## hexagonal TiReSe$_{4}$ (No. 187)
PBE+D3(BJ) results
E$_{f}$: -0.57 eV atom⁻¹

## Li3VO4 (Pnma)
r²SCAN results
E$_{f}$: -2.60 eV atom⁻¹

## trigonal W$_{3}$ReSSe$_{7}$ (No. 156)
PBE+D3(BJ) results
E$_{f}$: -0.49 eV atom⁻¹

## tetragonal HfZr$_{2}$GeO$_{8}$ (No. 82)
WC results
remark: doubtful: it includes the strain energy of another functional's geometry
E$_{f}$: -3.14 eV atom⁻¹

## C40 VSi$_{2}$ (No. 181)
optB86b-vdW results
remark: doubtful: it includes the strain energy of another functional's geometry
E$_{f}$: -0.47 eV atom⁻¹
experimental value: formation enthalpy -30 kcal/mol (298 K)

## Nb3W3C2N4 (Cm)
RPBE results
remark: doubtful: it includes the strain energy of another functional's geometry
E$_{f}$: -0.42 eV atom⁻¹

## hexagonal W$_{2}$TaReS$_{8}$ (No. 187)
PET-OMat-S (machine-learned potential) results
remark: doubtful: it includes the strain energy of another functional's geometry
E$_{f}$: -0.71 eV atom⁻¹

## tetragonal ZrSnO$_{4}$ (No. 115)
GGA-PBE results
E$_{f}$: -2.45 eV atom⁻¹